compound, symmetry, functional, remark, result
orthorhombic GdNi4Al, "Cmmm, no. 65", r2SCAN meta-GGA, 36% if the elements aren't told apart, surface area fraction of the dominant form on the equilibrium crystal shape 25 %
åkermanite-type Ba2MnGe2O7(101) surface, -, the study of adsorption in HSE06+D4 (starting from r2SCAN's structures), -, ΔE_ads(CO) at the HSE06-D4 level -0.49 eV; ΔE_ads(H2O) at the HSE06-D4 level -1.12 eV; HSE06+D4 adsorption energy difference (CO minus H2O) 0.62 eV